CsRbLa2O4 [P-6m2], Ba_{La}, site fraction 1/8; r²SCAN+D3(BJ); total spin magnetic moment of the cell: 1 Bohr magnetons; max. atomic spin moment m_s: 0.159 Bohr magnetons